Formula  Symmetry  Theory  net magnetic moment μ [μB/atom]
orthorhombic Rh₂RuCo  Pmmm, No. 47  DFT (r2SCAN)  0.00